Simulation summary

We ran r2SCAN+rVV10 on a surface Ru atom (bonded to 6 Al and 4 Ru, and to O of the adsorbate; level with the adsorbate-free surface's top heavy atom) beside intact adsorbed acetic acid on bare RuAl(110) (coverage 1.00 per nm²) and found that its smallest bonded Ru–Al distance is 2.52 angstrom, its Ru-Al bond length (max) is 2.67 angstrom, its minimum bond distance r_min(Ru–Ru) is 2.90 angstrom, its largest bonded Ru–Ru distance is 3.00 angstrom and its interatomic distance of the Ru-O bond (substrate to adsorbate) is 2.25 angstrom.